{"compound": "ordered Zr0.5Ti0.5O2 (100)", "space_group": "Pmn21", "system": "7.8 Å thick film", "method": "PW91", "ionization potential (IP) [eV]": 7.40}
{"compound": "ordered Mg0.2Cd0.8Se (100)", "space_group": "I-4m2", "system": "6.4 Å thick film", "method": "DFT (PBEsol)", "ionization potential (IP) [eV]": 5.62}
{"compound": "chalcopyrite InCuTe2 (110)", "system": "4.5 Å thick film", "method": "DFT (PBE)", "ionization potential (IP) [eV]": 4.81}
{"compound": "ordered LiCl0.75Br0.25 (11-20)", "space_group": "R-3m", "system": "9.3 Å thick film", "method": "HSE06 hybrid DFT", "ionization potential (IP) [eV]": 7.20}
{"compound": "Cr2Br5Cl", "system": "sheet", "method": "PW91", "remark": "doubtful", "ionization potential (IP) [eV]": 6.49}
{"compound": "TlI (110)", "space_group": "Fm-3m", "system": "7.6 Å thick film", "method": "DFT (PBE)", "ionization potential (IP) [eV]": 5.20, "experiment": "TlI (Cmcm): ionisation energy = 5.6 eV (p-type)"}
{"compound": "ordered MoSe1.75S0.25", "space_group": "R3m", "system": "two-dimensional (2D) nanosheet, 1L nanosheet", "method": "DFT-LDA", "remark": "doubtful", "ionization potential (IP) [eV]": 5.77}
{"compound": "SnGeSe2", "space_group": "P21/m", "system": "sheet, 2 layers", "method": "rev-vdW-DF2", "ionization potential (IP) [eV]": 4.90}
{"compound": "ordered AlP0.2As0.8 (11-20)", "space_group": "R3m", "system": "6.0 Å thick film", "method": "HSE03", "ionization potential (IP) [eV]": 5.74}
{"compound": "ZnScInO4 (11-20)", "space_group": "R3m", "system": "5.1 Å thick film", "method": "DFT (PBEsol)", "ionization potential (IP) [eV]": 5.41}
{"compound": "MgCd2PAs", "space_group": "P3m1", "system": "(11-20) surface, 6.3 Å film", "method": "DFT (PBEsol)", "ionization potential (IP) [eV]": 4.95}
{"compound": "3C-AlN (110)", "system": "15.5 Å thick film", "method": "PBE+D3", "ionization potential (IP) [eV]": 5.60, "experiment": "AlN (P63mc): ionisation energy = 9.5 eV (air-exposed epitaxial film, unchanged after sputter and anneal, synchrotron ARUPS)"}
{"compound": "SrAl2Si2", "space_group": "P-3m1", "system": "(10-11) surface, 6.5 Å film", "method": "DFT (PBEsol)", "ionization potential (IP) [eV]": 4.16}
{"compound": "diamond-cubic Ge (111)", "system": "H-terminated 19.7 Å slab", "method": "DFT (PBEsol)", "ionization potential (IP) [eV]": 4.33}
{"compound": "Tl2O", "space_group": "R-3m", "system": "two-dimensional (2D) nanosheet, 4-layer", "method": "r2SCAN meta-GGA", "ionization potential (IP) [eV]": 4.88}
{"compound": "BiSbTe3", "system": "Se substituting for Te (next to 2 Bi and 1 Sb) in a sheet, 1 in 12", "method": "optB88-vdW", "remark": "doubtful", "ionization potential (IP) [eV]": 5.55}